First-principles data

Q: What does r2SCAN+rVV10 give for vacancy-ordered double perovskite Cs2PtBr6 (Fm-3m)?
A: The volume is 33.0 Å³ per atom.

Task: estimate the DFT (r2SCAN) result for CsYBeSe3 (Cmcm).
Answer: volume 29.4 Å³ per atom